Simulation summary

When Na2ZnGe [Cmcm] (+1.2% shear strain between [010] and [100]) is calculated with revPBE (remark: doubtful), the near-Fermi-level density of states (DOS, window half-width ≈ 0.2 eV) is 0.082 states/eV per atom. When LiCuFeO$_{2}$ [Pnma, No. 62] is calculated with r2SCAN, the magnetization M is 0.00 Bohr magnetons per atom. We ran r2SCAN on CuIn$_{2}$SnO$_{6}$ [P$\bar{6}$m2, No. 187] ((0001) plane strained biaxially by -1%) and found that its a-axis lattice constant is 3.502 Å, its unit-cell parameter c is 11.71 Å, its volumetric mass density is 6.782 g/cm^3, its average distance from each atom to its closest neighbor is 2.014 Å, its d$_{min}$(O–first shell) is 1.936 Å and its d$_{max}$ from O to its first coordination shell is 2.022 Å. We ran PBEsol on Ni$_{3}$Pt [R$\bar{3}$m, No. 166] and found that its volumetric mass density is 12.96 g/cm^3, its average distance from each atom to its closest neighbor is 2.472 Å, its a-axis lattice constant is 2.599 Å, its unit-cell parameter c is 24.39 Å and its avg. NN distance at the Pt site (12 neighbors) is 2.612 Å.